DFT results

CdInAlO₄ (space group R3m, No. 160), Pb-on-Al substitution, 1 in 4 / AM05 (remark: doubtful) / net spin magnetic moment per cell 0.009 μB / maximum local spin moment 0.002 μB
Cs₂RbTaO₈ (space group I4̄2m, No. 121), N-on-O substitution (7-fold site), 1 in 16 / r2SCAN+D3(BJ)-ATM / net spin magnetic moment per cell 1 μB / maximum local spin moment 0.340 μB
vanadium tetrafluoride, O-on-F substitution (1-fold site) in a sheet, 12.5% O / PW91 / net spin magnetic moment per cell 1 μB / maximum local spin moment 0.828 μB
GaAlO3 (space group Cm), Pb substituting for Al (4-fold site), 25% Pb / mBJ / net spin magnetic moment per cell 1 μB / maximum local spin moment 0.234 μB
cubic STO, vanadium-on-Ti substitution, 25% V / GGA-PBEsol (remark: doubtful: the moment doesn't fit the electron count, so bands are partly filled on this k-mesh) / net spin magnetic moment per cell 0.724 μB / maximum local spin moment 0.408 μB
AlBN₂, C-on-N substitution (next to 2 B) in a sheet, 1 in 16 / optB88-vdW (remark: doubtful) / net spin magnetic moment per cell 1 μB
HfAsI (space group P3m1), neutral As vacancy, under -1% of biaxial strain in the (0001) plane (on the ordered crystal's own axes), 27-atom cell / PBE+D3(BJ) (remark: doubtful: the moment doesn't fit the electron count, so bands are partly filled on this k-mesh) / net spin magnetic moment per cell 0.745 μB / maximum local spin moment 0.068 μB
germanium nitride (space group P31c, No. 159), neutral missing N atom (site 4 of 4), 28-atom cell / PBE+D3(BJ) (remark: doubtful: the moment doesn't fit the electron count, so bands are partly filled on this k-mesh) / net spin magnetic moment per cell 0.556 μB / maximum local spin moment 0.122 μB